Relaxed structures from a DFT study of Nb substituting for Rh at the Σ3 (112)[1-10] symmetric tilt grain boundary in CsCl-type RhAl

They can include metastable forms and reference structures, such as a clean host or a free molecule. Learned potentials proposed many of the starting structures, and made any amorphous part.

A slab (Al96NbRh95), relaxed in r2SCAN with the first 24 atoms held:
192
Lattice="8.4246 5.159 0 -8.4246 5.159 0 0 0 41.01" pbc="T T F"
Rh -4.213 4.344 18.525
Rh 0 4.344 18.525
Rh 4.213 4.344 18.525
Rh 0 9.503 18.525
Al 0 1.785 18.557
Al -4.212 6.944 18.557
Al 0 6.944 18.557
Al 4.212 6.944 18.557
Rh -2.107 2.648 19.896
Rh 2.106 2.648 19.896
Al -6.319 5.22 19.896
Al -2.106 5.22 19.896
Al 2.106 5.22 19.896
Al 6.318 5.22 19.896
Rh -2.106 7.807 19.896
Rh 2.106 7.807 19.896
Al 0 1.784 21.236
Al -4.212 6.943 21.236
Al 0 6.943 21.236
Al 4.212 6.943 21.236
Rh -4.213 4.344 21.27
Rh 0 4.344 21.27
Rh 4.213 4.344 21.27
Rh 0 9.503 21.27
Al -4.217 3.42 6.513
Al -0.005 3.42 6.513
Al 4.207 3.42 6.513
Al -0.005 8.579 6.513
Rh -0.005 0.83 6.588
Rh -4.217 5.989 6.588
Rh -0.005 5.989 6.588
Rh 4.207 5.989 6.588
Al -2.112 1.672 7.526
Al 2.101 1.672 7.526
Al -2.112 6.831 7.526
Al 2.101 6.831 7.526
Rh -6.323 4.228 7.651
Rh -2.111 4.228 7.651
Rh 2.101 4.228 7.651
Rh 6.313 4.228 7.651
Rh -0.007 2.566 8.915
Al -4.219 5.151 8.858
Al -0.007 5.151 8.858
Al 4.206 5.151 8.858
Rh -4.219 7.725 8.915
Rh -0.007 7.725 8.915
Rh 4.206 7.725 8.915
Al -0.006 10.31 8.858
Al -2.113 3.438 10.038
Al 2.1 3.438 10.038
Al -2.113 8.597 10.038
Al 2.1 8.597 10.038
Rh -6.325 6.021 10.101
Rh -2.113 6.021 10.101
Rh 2.1 6.021 10.101
Rh 6.312 6.021 10.101
Al -0.006 1.72 11.295
Rh -4.218 4.299 11.304
Rh -0.006 4.299 11.304
Rh 4.206 4.299 11.304
Al -4.218 6.879 11.295
Al -0.006 6.879 11.295
Al 4.207 6.879 11.295
Rh -0.006 9.458 11.304
Rh -2.112 2.598 12.522
Rh 2.101 2.598 12.522
Al -6.323 5.17 12.501
Al -2.111 5.17 12.501
Al 2.101 5.17 12.501
Al 6.314 5.17 12.501
Rh -2.111 7.757 12.522
Rh 2.101 7.757 12.522
Rh -0.004 0.872 13.721
Al -4.216 3.46 13.721
Al -0.004 3.459 13.721
Al 4.208 3.46 13.721
Rh -4.216 6.031 13.721
Rh -0.004 6.031 13.721
Rh 4.208 6.031 13.721
Al -0.004 8.618 13.721
Al -2.109 1.741 14.948
Al 2.103 1.741 14.948
Rh -6.322 4.328 14.945
Rh -2.109 4.328 14.945
Rh 2.103 4.328 14.945
Rh 6.315 4.328 14.945
Al -2.109 6.9 14.948
Al 2.103 6.9 14.948
Rh -4.214 2.606 16.123
Rh -0.002 2.605 16.123
Rh 4.21 2.605 16.123
Rh -0.002 7.764 16.123
Al -0.002 0.032 16.169
Al -4.214 5.191 16.169
Al -0.002 5.191 16.169
Al 4.21 5.191 16.169
Al -2.107 3.475 17.414
Al 2.105 3.475 17.414
Rh -6.32 6.068 17.387
Rh -2.107 6.068 17.387
Rh 2.105 6.068 17.387
Rh 6.317 6.068 17.387
Al -2.107 8.634 17.413
Al 2.105 8.634 17.413
Al -2.107 3.475 22.377
Al 2.105 3.475 22.377
Rh -6.32 6.069 22.407
Rh -2.107 6.069 22.406
Rh 2.105 6.069 22.406
Rh 6.317 6.068 22.407
Al -2.107 8.634 22.377
Al 2.106 8.634 22.377
Al -0.002 0.033 23.625
Al -4.215 5.192 23.624
Al -0.002 5.192 23.624
Al 4.21 5.192 23.625
Rh -4.214 2.607 23.672
Rh -0.002 2.607 23.672
Rh 4.21 2.607 23.671
Rh -0.002 7.766 23.671
Al -2.109 1.741 24.842
Al 2.102 1.742 24.84
Al -2.109 6.9 24.84
Al 2.104 6.9 24.84
Rh -6.321 4.326 24.852
Rh -2.109 4.325 24.851
Rh 2.103 4.326 24.852
Rh 6.315 4.325 24.852
Rh -0.005 0.878 26.073
Al -4.216 3.462 26.074
Al -0.005 3.462 26.074
Al 4.208 3.463 26.075
Rh -4.216 6.037 26.071
Rh -0.004 6.037 26.071
Rh 4.209 6.037 26.073
Al -0.003 8.622 26.074
Rh -2.111 2.593 27.284
Rh 2.1 2.594 27.28
Al -6.323 5.175 27.282
Al -2.112 5.172 27.276
Al 2.101 5.175 27.283
Al 6.313 5.173 27.282
Rh -2.111 7.754 27.28
Rh 2.102 7.753 27.28
Al -0.005 1.73 28.512
Rh -4.218 4.315 28.491
Rh -0.008 4.315 28.49
Rh 4.206 4.316 28.493
Al -4.22 6.888 28.502
Al -0.004 6.889 28.503
Al 4.206 6.889 28.512
Rh -0.005 9.475 28.492
Al -2.113 3.437 29.72
Al 2.094 3.442 29.711
Rh -6.323 6.023 29.704
Rh -2.113 6.017 29.693
Rh 2.097 6.023 29.703
Rh 6.313 6.015 29.708
Al -2.112 8.601 29.719
Al 2.105 8.601 29.712
Rh -4.217 2.583 30.913
Rh -0.009 2.585 30.912
Rh 4.195 2.581 30.897
Rh 0.002 7.74 30.897
Al -4.211 5.163 30.977
Al -0.017 5.164 30.977
Al 4.206 5.161 30.972
Al 8.418 5.159 30.972
Al -2.113 1.69 32.141
Rh -6.301 4.303 32.091
Rh -2.114 4.281 32.104
Rh 2.074 4.304 32.089
Rh 6.311 4.251 32.124
Al -2.113 6.867 32.112
Al 2.111 1.714 32.159
Al 2.087 6.873 32.16
Rh 0.005 0.798 33.347
Rh 4.196 5.956 33.35
Al 4.17 3.447 33.414
Rh -4.128 6.01 33.383
Rh -0.097 6.01 33.382
Al 0.025 8.605 33.424
Al -4.229 3.392 33.497
Al 0.003 3.391 33.494
Rh -2.112 2.482 34.407
Rh 2.126 2.571 34.416
Rh 2.074 7.729 34.418
Al -6.281 5.174 34.486
Al 2.055 5.173 34.484
Al -2.112 4.93 34.569
Al 6.317 5.111 34.57
Nb -2.119 7.56 34.772

A slab (Al96NbRh95, net moment 2.3 μB), relaxed in r2SCAN with the first 24 atoms held:
192
Lattice="8.4246 5.159 0 -8.4246 5.159 0 0 0 41.01" pbc="T T F"
Rh -4.213 4.344 18.525
Rh 0 4.344 18.525
Rh 4.213 4.344 18.525
Rh 0 9.503 18.525
Al 0 1.785 18.557
Al -4.212 6.944 18.557
Al 0 6.944 18.557
Al 4.212 6.944 18.557
Rh -2.107 2.648 19.896
Rh 2.106 2.648 19.896
Al -6.319 5.22 19.896
Al -2.106 5.22 19.896
Al 2.106 5.22 19.896
Al 6.318 5.22 19.896
Rh -2.106 7.807 19.896
Rh 2.106 7.807 19.896
Al 0 1.784 21.236
Al -4.212 6.943 21.236
Al 0 6.943 21.236
Al 4.212 6.943 21.236
Rh -4.213 4.344 21.27
Rh 0 4.344 21.27
Rh 4.213 4.344 21.27
Rh 0 9.503 21.27
Al -4.217 3.421 6.513
Al -0.005 3.421 6.513
Al 4.207 3.421 6.513
Al -0.005 8.579 6.513
Rh -0.005 0.831 6.588
Rh -4.217 5.99 6.588
Rh -0.005 5.99 6.588
Rh 4.207 5.99 6.588
Al -2.112 1.673 7.527
Al 2.1 1.673 7.527
Al -2.112 6.832 7.527
Al 2.101 6.832 7.527
Rh -6.323 4.228 7.652
Rh -2.111 4.228 7.652
Rh 2.101 4.228 7.652
Rh 6.313 4.228 7.652
Rh -0.007 2.566 8.915
Al -4.219 5.152 8.858
Al -0.007 5.152 8.858
Al 4.206 5.152 8.858
Rh -4.219 7.725 8.915
Rh -0.007 7.725 8.915
Rh 4.206 7.725 8.915
Al -0.007 10.311 8.858
Al -2.113 3.438 10.039
Al 2.1 3.438 10.039
Al -2.113 8.597 10.039
Al 2.1 8.597 10.039
Rh -6.325 6.021 10.101
Rh -2.113 6.021 10.101
Rh 2.1 6.021 10.101
Rh 6.312 6.021 10.101
Al -0.006 1.72 11.295
Rh -4.218 4.299 11.305
Rh -0.006 4.299 11.305
Rh 4.206 4.299 11.305
Al -4.218 6.879 11.295
Al -0.006 6.879 11.295
Al 4.207 6.879 11.295
Rh -0.006 9.458 11.305
Rh -2.112 2.598 12.522
Rh 2.101 2.598 12.522
Al -6.323 5.17 12.501
Al -2.111 5.17 12.501
Al 2.101 5.17 12.501
Al 6.313 5.17 12.501
Rh -2.112 7.757 12.522
Rh 2.101 7.757 12.522
Rh -0.004 0.873 13.722
Al -4.216 3.46 13.721
Al -0.004 3.46 13.721
Al 4.208 3.46 13.721
Rh -4.216 6.032 13.722
Rh -0.004 6.032 13.722
Rh 4.208 6.032 13.722
Al -0.004 8.619 13.721
Al -2.109 1.742 14.948
Al 2.103 1.742 14.948
Rh -6.322 4.328 14.946
Rh -2.109 4.328 14.946
Rh 2.103 4.328 14.946
Rh 6.315 4.328 14.946
Al -2.109 6.901 14.948
Al 2.103 6.901 14.948
Rh -4.214 2.606 16.123
Rh -0.002 2.606 16.123
Rh 4.21 2.606 16.123
Rh -0.002 7.765 16.123
Al -0.002 0.033 16.169
Al -4.215 5.191 16.169
Al -0.002 5.191 16.169
Al 4.21 5.191 16.169
Al -2.107 3.475 17.414
Al 2.105 3.475 17.414
Rh -6.32 6.069 17.387
Rh -2.107 6.068 17.387
Rh 2.105 6.069 17.387
Rh 6.317 6.069 17.387
Al -2.107 8.634 17.413
Al 2.105 8.634 17.413
Al -2.107 3.475 22.377
Al 2.105 3.475 22.377
Rh -6.32 6.068 22.407
Rh -2.107 6.069 22.406
Rh 2.105 6.068 22.406
Rh 6.317 6.068 22.407
Al -2.107 8.634 22.377
Al 2.105 8.634 22.377
Al -0.002 0.032 23.625
Al -4.215 5.191 23.624
Al -0.002 5.192 23.624
Al 4.21 5.191 23.625
Rh -4.214 2.606 23.672
Rh -0.002 2.606 23.672
Rh 4.21 2.606 23.671
Rh -0.002 7.766 23.671
Al -2.109 1.74 24.841
Al 2.103 1.741 24.84
Al -2.109 6.9 24.841
Al 2.103 6.9 24.84
Rh -6.321 4.325 24.851
Rh -2.109 4.324 24.851
Rh 2.103 4.325 24.851
Rh 6.315 4.324 24.852
Rh -0.005 0.877 26.072
Al -4.216 3.462 26.074
Al -0.005 3.462 26.074
Al 4.208 3.463 26.075
Rh -4.216 6.036 26.071
Rh -0.004 6.036 26.071
Rh 4.208 6.036 26.073
Al -0.004 8.621 26.074
Rh -2.112 2.592 27.282
Rh 2.1 2.594 27.28
Al -6.324 5.174 27.282
Al -2.112 5.173 27.279
Al 2.101 5.173 27.282
Al 6.313 5.172 27.282
Rh -2.112 7.754 27.282
Rh 2.102 7.753 27.28
Al -0.005 1.728 28.511
Rh -4.218 4.314 28.49
Rh -0.008 4.314 28.49
Rh 4.206 4.316 28.493
Al -4.22 6.887 28.502
Al -0.005 6.887 28.502
Al 4.205 6.887 28.511
Rh -0.006 9.475 28.493
Al -2.113 3.435 29.713
Al 2.096 3.44 29.711
Rh -6.323 6.02 29.703
Rh -2.114 6.02 29.698
Rh 2.096 6.02 29.702
Rh 6.312 6.012 29.709
Al -2.113 8.601 29.725
Al 2.103 8.599 29.711
Rh -0.01 2.58 30.911
Rh 4.199 2.58 30.897
Rh -0.002 7.739 30.898
Rh 4.206 7.738 30.91
Al -4.21 5.162 30.974
Al -0.019 5.162 30.973
Al 4.206 5.158 30.972
Al 8.415 5.157 30.972
Al -2.115 1.692 32.143
Rh 6.31 4.247 32.14
Rh -6.303 4.299 32.088
Rh -2.115 4.279 32.09
Rh 2.074 4.299 32.088
Al 2.104 1.711 32.154
Al -2.115 6.864 32.156
Al 2.092 6.87 32.154
Rh 0.001 0.789 33.353
Al 4.158 3.426 33.399
Rh 4.194 5.948 33.354
Rh -4.16 5.99 33.378
Rh -0.069 5.992 33.377
Al 0.037 8.585 33.401
Al -4.23 3.387 33.492
Al 0.002 3.387 33.491
Rh -2.114 2.516 34.404
Rh 2.119 2.561 34.418
Rh 2.078 7.721 34.418
Al -2.115 4.966 34.522
Al -6.297 5.159 34.493
Al 2.066 5.159 34.493
Al 6.311 5.189 34.565
Nb -2.114 7.622 34.8
